Q: What does rev-vdW-DF2 give for gaseous Mn(tmeda)(C4H14NSi2)2 (C4H14NSi2 has SMILES C[SiH](C)[N-][SiH](C)C) (from the crystal with space group P21/c, 4 formula units per primitive cell)?
A: The μ is 5.97 D and the average manganese–nitrogen bond length is 2.169 Å.

Q: What does ωB97X-D3(BJ) give for gaseous Ru(NH2NH)(CH3)(CO)2?
A: The μ is 4.00 D.

Q: What does rev-vdW-DF2 give for gaseous C18H54AsN3Si6 (SMILES C[Si](C)(C)N([As](N([Si](C)(C)C)[Si](C)(C)C)N([Si](C)(C)C)[Si](C)(C)C)[Si](C)(C)C) (from the crystal with space group P21/c, 4 formula units per primitive cell, an ordered model of a disordered crystal)?
A: The μ is 0.64 D, the average arsenic–nitrogen bond length is 1.934 Å, the average silicon–nitrogen bond length is 1.774 Å and the average silicon–carbon bond length is 1.887 Å.

Task: estimate the ωB97X-D3(BJ) result for gaseous CH3N(CH3)SiH(PH2)N(CH3)CH3.
Answer: μ 1.73 D

Task: estimate the ωB97X-D3(BJ) result for gaseous Hf(OH)2Cl2.
Answer: μ 3.84 D

Q: What does ωB97X-D3(BJ) give for gaseous Hf(CH3O)2F2?
A: The μ is 3.43 D.

Q: What does ωB97X-D3(BJ) give for gaseous WH(GeH3)Cp2?
A: The μ is 3.96 D.

Task: estimate the ωB97X-D3(BJ) result for gaseous Pt(MeCp)(CH3)(NH2)2.
Answer: μ 1.97 D